Calculated properties

Compound & Space group & System & Method & Result & lab value \\
\hline
CdI2-type HfS2 & - & under 8 GPa & HSE06+D3 & unit cell dimension a 3.510 angstrom; unit-cell parameter c 5.402 angstrom; volumetric mass density 6.990 g/cc; average nearest-neighbor distance ⟨dNN⟩ 2.492 angstrom; shortest center-to-vertex distance in the S coordination polyhedron 2.492 angstrom; longest S–X distance (X = first-shell neighbor) 2.492 angstrom & HfS2 (C6, P-3m1) at ambient pressure: a = 3.622, c = 5.88 Å; HfS2 (hexagonal, P-3m1) at ambient pressure: density 6.03 g/cm³ (theoretical density) \\
ordered CaIn0.5Ga0.5N & P4mm & under 3 GPa & r2SCAN & unit cell dimension a 3.564 angstrom; unit-cell parameter c 7.770 angstrom; volumetric mass density 4.925 g/cc; average nearest-neighbor distance ⟨dNN⟩ 2.087 angstrom & - \\